Simulation summary

When Ti4Bi2NaKO12 (#38) is calculated with r²SCAN, the calculated band gap with spin-orbit coupling is 2.80 eV.

When IrPd2Zn8 (Immm) is calculated with r²SCAN, the calculated band gap with spin-orbit coupling is 0.00 eV.